Simulation summary

PBEsol, quasi-harmonic to first order predicts that SrB2C6 (P6/mmm) has a mean linear thermal expansivity at 300 K calculated with the PBEsol functional of 4.2 ×10⁻⁶ K⁻¹, a PBEsol mean coefficient of linear thermal expansion (CLTE) between 300 and 1000 K of 5.6 ×10⁻⁶ K⁻¹, a GGA-PBEsol mean Grüneisen coefficient at 300 K of 0.81 and a PBEsol thermal pressure coefficient at 300 K of 1.23 MPa/K. PBEsol, quasi-harmonic to first order predicts that YbPdTl (P-62m) has a mean linear thermal expansivity at 300 K calculated with the PBEsol functional of 15.3 ×10⁻⁶ K⁻¹, a PBEsol mean coefficient of linear thermal expansion (CLTE) between 300 and 1000 K of 15.6 ×10⁻⁶ K⁻¹ and a GGA-PBEsol mean Grüneisen coefficient at 300 K of 1.76. PBEsol, quasi-harmonic to first order predicts that YRu2B2 (Fddd) has a mean linear thermal expansivity at 300 K calculated with the PBEsol functional of 5.0 ×10⁻⁶ K⁻¹, a GGA-PBEsol mean Grüneisen coefficient at 300 K of 1.18, a PBEsol thermal pressure coefficient at 300 K of 2.81 MPa/K, a coefficient of linear thermal expansion parallel to the a axis at 300 K calculated with PBEsol of -10.6 ×10⁻⁶ K⁻¹, an axial thermal expansivity in the b direction at 300 K from DFT-PBEsol of 12.3 ×10⁻⁶ K⁻¹ and an axial thermal expansivity in the c direction at 300 K from DFT-PBEsol of 13.2 ×10⁻⁶ K⁻¹. PBEsol, quasi-harmonic to first order predicts that SmCo2B2 (I4/mmm) has a mean linear thermal expansivity at 300 K calculated with the PBEsol functional of 7.1 ×10⁻⁶ K⁻¹, a PBEsol mean coefficient of linear thermal expansion (CLTE) between 300 and 1000 K of 8.2 ×10⁻⁶ K⁻¹, a GGA-PBEsol mean Grüneisen coefficient at 300 K of 1.15 and a PBEsol thermal pressure coefficient at 300 K of 3.13 MPa/K. PBEsol, quasi-harmonic to first order gives Ti3Tc2Si3C (P63/mcm) a mean linear thermal expansivity at 300 K calculated with the PBEsol functional of 7.3 ×10⁻⁶ K⁻¹, a PBEsol mean coefficient of linear thermal expansion (CLTE) between 300 and 1000 K of 8.3 ×10⁻⁶ K⁻¹, a GGA-PBEsol mean Grüneisen coefficient at 300 K of 1.69 and a PBEsol thermal pressure coefficient at 300 K of 4.60 MPa/K. PBEsol, quasi-harmonic to first order gives KAu2Si2 (I4/mmm) a mean linear thermal expansivity at 300 K calculated with the PBEsol functional of 18.7 ×10⁻⁶ K⁻¹, a GGA-PBEsol mean Grüneisen coefficient at 300 K of 2.11 and a PBEsol thermal pressure coefficient at 300 K of 4.22 MPa/K. PBEsol, quasi-harmonic to first order predicts that Li3DySb2 (P-3m1) has a mean linear thermal expansivity at 300 K calculated with the PBEsol functional of 19.9 ×10⁻⁶ K⁻¹, a GGA-PBEsol mean Grüneisen coefficient at 300 K of 1.51 and a PBEsol thermal pressure coefficient at 300 K of 2.73 MPa/K. PBEsol, quasi-harmonic to first order gives Yb2TlGe2 (P4/mbm) a mean linear thermal expansivity at 300 K calculated with the PBEsol functional of 19.2 ×10⁻⁶ K⁻¹, a GGA-PBEsol mean Grüneisen coefficient at 300 K of 1.62 and a PBEsol thermal pressure coefficient at 300 K of 2.96 MPa/K.